Task: estimate the r2SCAN+rVV10 result for the reaction Al-N + NH3 → Al-NH2 + H-N of one molecule with one Al-N bond in amorphous AlN (at one 1.84 Å bond picked as typical, with the attacked Al bonded to 4 N, and the leaving N to 4 Al at angles of 85°, 126° and 129° to the bond) (remark: a learned potential made the glass; other bonds change too; the attacked bond doesn't fully break; includes a lasting rearrangement of the glass).
Answer: ZPE(TS) − ZPE(free gas) − ZPE(empty glass) 0.01 eV and change in zero-point energy on reaction (from the free molecule and the empty glass) 0.12 eV